Simulation summary

| Formula | Space group | Functional | Volume [Å3/atom] |
|---|---|---|---|
| SrCd₂GeSi | Fmm2 | SOGGA | 22.3 |